According to r2SCAN+rVV10 with HSE06 band edges, MgF2 (100) covered by Zr2Si (001) (remark: this method failed a lab check: a barrier's change between two metals on one substrate) has an electron barrier of 2.12 eV and a hole barrier of 7.51 eV.